Calculated properties

With DD-PBE0 on HSE06 geometries, we obtain for a pair made of Be in an interstitial position and a Fe dopant on a Ga site in GaN (charge +2, spin 5/2, about Cs symmetry, nucleus: Ga with 4 N at 1.94 to 1.96 Å, 3.19 Å from the atom with the most spin, mean of 2 alike) (remark: the isotropic part lacks core polarization) an isotropic hyperfine parameter a(⁶⁹Ga) of 7.00 MHz and an axial hyperfine coupling constant b of ⁶⁹Ga (with A∥ = a + 2b) of 1.18 MHz.